Calculations on a vacuum-separated Hf0.5Zr0.5O2 (001) slab containing 6 cation planes and constructed from the antipolar orthorhombic structure (space group Pbca) (bare slab biaxially strained by +3%, Hf and Zr on alternating cation planes, indices based on a 10.0 × 5.2 × 5.1 Å unit cell) with r²SCAN+rVV10 (remark: not checked against measurements; it may have no barrier to the lower form; only metastable) yield a surface stress fxx (x along the 5.39 Å cell edge, tensile > 0) of -3.86 N/m, an in-plane surface stress normal to the 5.39 Å lattice vector (positive = tensile) of -5.40 N/m and a magnitude of the surface shear stress along the 5.39 Å cell edge of 0.51 N/m.